| Crystal | Case | Method | Remark | Lower-bound estimate of the decadic logarithm of the uptake-rate ratio of oxidised W to SiO2 at 150 °C | Lower-bound estimate of the decadic logarithm of the uptake-rate ratio of oxidised W to SiO2 at 250 °C | Lower-bound estimate of the decadic logarithm of the uptake-rate ratio of oxidised W to SiO2 at 350 °C | log10 of the oxidized-W/SiO2 uptake rate ratio, upper limit, at 150 °C | log10 of the oxidized-W/SiO2 uptake rate ratio, upper limit, at 250 °C | log10 of the oxidized-W/SiO2 uptake rate ratio, upper limit, at 350 °C |
|---|---|---|---|---|---|---|---|---|---|
| native tungsten oxide, modeled as amorphous WO3 with 4.1 OH groups per nm², relative to amorphous SiO2 with 4.1 OH groups per nm² | initial uptake of tricarbonyl(trimethylenemethane)ruthenium after the inhibitor butylphosphonic acid (100 Pa; a full layer wherever it stays), P_prec = 10 Pa | transition-state theory on HSE06-D3(BJ)//r2SCAN+rVV10 (no better than guessing on published processes) | r2SCAN+rVV10 missed its lab check on sticking probabilities; first steps on ideal surfaces, not a film's selectivity; one patch of a glass that a learned potential made; the limits are for a further step that takes 1 s or no time; the reference surface relaxed to a lower form; the slab has a lower form; this approach missed its lab check on selectivity; uptake on SiO2 may be too high; uptake on oxidised W is rough | 14.3 | 9.2 | 5.8 | 17.1 | 14.0 | 11.8 |